DFT results

formula & symmetry & system & theory & result & observed \\
\hline
thallium titanium oxide Tl$_4$TiO$_4$ & P2$_1$/m & - & DFT-r2SCAN & mass density 7.84 g/cm3; signed distance to the hull of all other phases (positive above) 12 meV atom⁻¹; cohesion energy 4.30 eV atom⁻¹ & - \\
lutetium silver antimonide LuAg$_3$Sb$_2$ & P4/nmm & without spin polarization & r²SCAN+rVV10 & mass density 9.67 g/cm3; cohesion energy 3.66 eV atom⁻¹; DOS at E$_F$ 0.198 per eV per atom & - \\
magnesium tantalum oxide Mg$_2$Ta$_2$O$_5$ & P$\bar{3}$m1 & - & DFT-r2SCAN & mass density 8.42 g/cm3; signed distance to the hull of all other phases (positive above) 243 meV atom⁻¹; cohesion energy 6.31 eV atom⁻¹ & - \\
palladium silicide PdSi$_3$ & P2$_1$/m & - & DFT-r2SCAN & mass density 4.39 g/cm3; signed distance to the hull of all other phases (positive above) 58 meV atom⁻¹; cohesion energy 4.72 eV atom⁻¹; DOS at E$_F$ 0.13 per eV per atom & - \\
Pr$_2$Cd$_6$O$_{10}$ & C2/m & - & DFT-r2SCAN & mass density 6.73 g/cm3; signed distance to the hull of all other phases (positive above) 43 meV atom⁻¹ & - \\
lanthanum chromium niobium oxide LaCrNbO$_7$ & P$\bar{1}$ & without spin polarization & r²SCAN+rVV10 & mass density 4.66 g/cm3; cohesion energy 6.27 eV atom⁻¹ & - \\
NbFeMnBa$_4$SbO$_{12}$ & P4$_2$mc & - & DFT-r2SCAN & mass density 6.60 g/cm3; signed distance to the hull of all other phases (positive above) 17 meV atom⁻¹; cohesion energy 5.60 eV atom⁻¹ & - \\
W-Bi compound WBi & P6$_3$/m & - & r²SCAN+rVV10 & mass density 12.40 g/cm3; signed distance to the hull of all other phases (positive above) 552 meV atom⁻¹; cohesion energy 4.92 eV atom⁻¹; DOS at E$_F$ 0.80 per eV per atom & - \\
MnP-type NiSi & Pnma & - & DFT-r2SCAN & mass density 6.06 g/cm3; signed distance to the hull of all other phases (positive above) -28 meV atom⁻¹; cohesion energy 5.14 eV atom⁻¹; DOS at E$_F$ 0.25 per eV per atom & density 5.86 g/cm³ (B31 (MnP type)) \\
Mn-Fe compound MnFe$_2$ & Fd$\bar{3}$m & - & DFT-r2SCAN & mass density 7.10 g/cm3; signed distance to the hull of all other phases (positive above) 132 meV atom⁻¹; cohesion energy 4.05 eV atom⁻¹; DOS at E$_F$ 0.76 per eV per atom & - \\
Cs2MgV8Si16O46 & P1 & - & r²SCAN+U+rVV10 & mass density 2.57 g/cm3; signed distance to the hull of all other phases (positive above) 55 meV atom⁻¹; DOS at E$_F$ 0.08 per eV per atom & - \\
Cs12TiPb5Sn3S4 & P1 & - & r²SCAN+rVV10 & mass density 4.73 g/cm3; signed distance to the hull of all other phases (positive above) 39 meV atom⁻¹; cohesion energy 2.90 eV atom⁻¹ & - \\